ZrMg in No. 59
functional: r²SCAN
net spin moment: 0.00 μB/atom